formula & functional & remark & result \\
\hline
4H-SiC with an amorphous NdN0.39O0.91 overlayer & r²SCAN with hybrid band edges & a learned potential made the glass; 4f levels left out & valence band step from NdN0.39O0.91 to 4H-SiC 0.248 eV \\
In0.0625Al0.625Ga0.3125P/Al0.5625Ga0.4375P on GaAs0.125P0.875(001) & HSE06 + SOC & - & conduction band step from In0.0625Al0.625Ga0.3125P to Al0.5625Ga0.4375P 0.035 eV; valence band step from Al0.5625Ga0.4375P to In0.0625Al0.625Ga0.3125P -0.014 eV; computed E_g(In0.0625Al0.625Ga0.3125P) 2.195 eV; computed E_g(Al0.5625Ga0.4375P) 2.216 eV \\
tetragonal Mo2N(001)/cubic LiI(100) interface & r²SCAN+rVV10 & this method failed a lab check: work of separation & work per unit area to separate the interface into two free surfaces 0.62 J/m² \\
rhombohedral KSmS2(0001)/tetragonal Ag2BaGeS4(100) interface & r²SCAN+rVV10 & - & work per unit area to separate the interface into two free surfaces 0.23 J/m²; shortest interfacial contact distance 3.29 Å; interface dipole Δ -1.95 eV \\
cubic PtP2(100)/cubic Cu3NbS4(100) interface & r²SCAN+rVV10 & - & shortest interfacial contact distance 2.48 Å \\
amorphous Zn0.8Zr0.2O1.2 on GaN & DFT (r2SCAN) & a learned potential made the glass & gate dielectric density 5.389 g/cc; insulator ε_∞ 4.108 \\
HfCo2 on GaN(000-1) & r²SCAN with HSE06 band edges & this method failed its lab check & n-type Schottky barrier 1.07 eV; p-type Schottky barrier 2.09 eV \\
amorphous HfO2 with a crystalline Nb3ScC4 metal gate, with 2 interfacial O atoms per nm² & r²SCAN with HSE06 band edges & a learned potential made the glass; doubtful & p-type Schottky barrier 4.214 eV \\